{"formula": "NiN (nickel mononitride)", "sg": "F4̄3m", "xc": "PBEsol+DMFT", "largest lasting magnetic moment of any d shell in the paramagnetic regime [μ_B]": 0.135, "maximum short-time (τ = 0) d-shell moment [μ_B]": 1.276, "m*/m_band": 1.276}
{"formula": "FeGe (iron monogermanide)", "sg": "Pm3̄m", "xc": "PBEsol+DMFT", "largest lasting magnetic moment of any d shell in the paramagnetic regime [μ_B]": 0.181, "maximum short-time (τ = 0) d-shell moment [μ_B]": 1.673, "m*/m_band": 1.357}